Simulation summary

| formula | space group | system | method | electron affinity [eV] |
|---|---|---|---|---|
| HgCd₂Te₃ (010) | Imm2, no. 44 | 6.9 Å thin film | r2SCAN meta-GGA | 3.7 |
| TiS | I41md | (110) surface, 11.3 Å film | r2SCAN+D3(BJ)-ATM | 3.1 |